formula  space group  case  method  remark  result
Hf2NbO8W  Cm  -  DFT-LDA  doubtful  D(E) averaged from about 0.4 eV below to about 0.4 eV above EF 0.227 states/eV per atom
LaMoSb3  Pbcm  -  r2SCAN meta-GGA  -  D(E) averaged from about 0.4 eV below to about 0.4 eV above EF 0.542 states/eV per atom
CoPW  Pnma  under biaxial strain of -2.4% in the (001) plane  DFT (PBE)  -  D(E) averaged from about 0.4 eV below to about 0.4 eV above EF 0.660 states/eV per atom; E_strain 21.62 meV/atom; average of the two in-plane principal stresses (tension taken as positive) -11.97 GPa
IrO8RuTi2  Cmm2  -  DFT (PBE)  -  D(E) averaged from about 0.4 eV below to about 0.4 eV above EF 0.435 states/eV per atom; DOS spin polarization near EF -1.79 %; maximum site-projected spin moment 0.655 μ_B
Lu2PdGa8  P4/mmm  -  BLYP  -  D(E) averaged from about 0.4 eV below to about 0.4 eV above EF 0.393 states/eV per atom
TaMoS2Se2  P3m1  +3% biaxial strain in the (0001) plane  r2SCAN meta-GGA  doubtful: the average over energy may be far from the value at the Fermi level itself, and can even change the other way  D(E) averaged from about 0.4 eV below to about 0.4 eV above EF 0.355 states/eV per atom
Cu5PtSn6  C2/m  (001) biaxial strain, ε∥ = +3%, ε⊥ = 0  DFT (PBEsol)  -  D(E) averaged from about 0.4 eV below to about 0.4 eV above EF 0.362 states/eV per atom; E_strain 19.90 meV/atom; average of the two in-plane principal stresses (tension taken as positive) 5.575 GPa
Mo3ReS8  P-6m2  -  r2SCAN+rVV10  -  D(E) averaged from about 0.4 eV below to about 0.4 eV above EF 0.240 states/eV per atom
Co8Nb2NiTa  Pmm2  -  r2SCAN meta-GGA  doubtful  D(E) averaged from about 0.4 eV below to about 0.4 eV above EF 0.514 states/eV per atom; DOS spin polarization near EF -72.44 %
ZrTa2Mo3C6  P2/m  +2.4% biaxial strain in the (001) plane  DFT (PBEsol)  -  D(E) averaged from about 0.4 eV below to about 0.4 eV above EF 0.445 states/eV per atom; E_strain 21.57 meV/atom; average of the two in-plane principal stresses (tension taken as positive) 12.76 GPa
Au4In2Rb  I4/mcm  -  DFT (PBE)  -  D(E) averaged from about 0.4 eV below to about 0.4 eV above EF 0.363 states/eV per atom
Nb  I4/mmm  -  DFT (PBE)  -  D(E) averaged from about 0.4 eV below to about 0.4 eV above EF 1.128 states/eV per atom